formula  system  theory  remark  result
α-cristobalite SiO$_2$(101) terminated by 4.9 non-geminal single silanol groups per nm²  reaction O-Ta(NMe2)4* + H2O → O-Ta(NMe2)3(OH)* + HNMe2 (co-reactant's ligand exchange; following O-H* + Ta(NMe2)5 → O-Ta(NMe2)4* + HNMe2; the grafted Ta is bonded to one O of the surface), cell cross-section 1.63 nm² parallel to the surface  rev-vdW-DF2//r²SCAN+rVV10  r2SCAN+rVV10 missed its lab check on barriers  transition-state energy relative to the adsorbed state 0.34 eV; transition-state energy relative to the separated reactants -0.28 eV; reverse barrier height with respect to the products in their adsorbed state 1.02 eV; ΔE‡_overall, largest rise from any state to a subsequent one, desorption step included 0.92 eV
Si(111), with one CH3 on each top Si atom  etch step (*Si)3Si(CH3) + H2O(g) → (*Si)3Si(OH) + CH4(g) (H2O replacing CH3), simulation cell with a 1.15 nm² cross-section parallel to the surface  rev-vdW-DF2//r²SCAN+rVV10  r2SCAN+rVV10 missed its lab check on barriers  ΔE‡ relative to the adsorbed state 2.61 eV; transition-state energy relative to the separated reactants 2.51 eV; energy barrier of the back reaction from the adsorbed products 3.52 eV; max_(i<j) (E$_j$ − E$_i$) along the reaction path, including desorption 2.61 eV